compound & system & theory & remark & most-stable-site segregation energy, bulk NiSi same-site reference, negative when bound [eV] \\
\hline
(101)-twinned MnP-type NiSi with Si replaced by Mo at the twin boundary & with 0.99 solute atoms per square nanometre & r²SCAN & not checked against measurements; a lower structure may exist & -1.24 \\